Pnma NiSi(010) ∥ TaN(0001) (WC-type, Ta-terminated) coincidence interface with Si on an Ni site, TaN strained 3.5% and -3% to fit a 5:19 surface-cell match at 7.4°, antisite density one per 1.42 nm² by RPBE (remark: the same calculation in r2SCAN missed its lab check; an idealized interface, with no sites tried inside the TaN; the conductor would break within itself first) => Rice–Wang ΔW per antisite atom segregated to the TaN fracture surface (negative if embrittling) -0.30 eV